First-principles data

| crystal | method | remark | result |
|---|---|---|---|
| single Cu adatom on Mo(110) with 0.25 ML Al substituted into the top layer | r²SCAN+rVV10 | the added element's arrangement is assumed | distance to the nearest Mo atom (at its lowest site) 2.50 Å; height above the clean surface's outermost atom (at its lowest site) 1.67 Å; Bader charge (at its lowest site) -0.31 e; magnitude of its Hirshfeld spin moment (at its lowest site) 0.00 μB |
| single Cu adatom on 1 ML pseudomorphic Mo/Ru(0001) | r²SCAN+rVV10 | the added element's arrangement is assumed | distance to the nearest Mo atom (at its lowest site) 2.56 Å; height above the clean surface's outermost atom (at its lowest site) 2.02 Å; Bader charge (at its lowest site) -0.19 e; magnitude of its Hirshfeld spin moment (at its lowest site) 0.00 μB; energy in the hcp hollow less that in the fcc hollow -0.062 eV |
| Cu/β-Mo2N(001) (single adatom, clean surface) | rev-vdW-DF2 | - | distance to the nearest Mo atom (at its lowest site) 2.64 Å; height above the clean surface's outermost atom (at its lowest site) 1.30 Å; Bader charge (at its lowest site) -0.29 e; magnitude of its Hirshfeld spin moment (at its lowest site) 0.00 μB |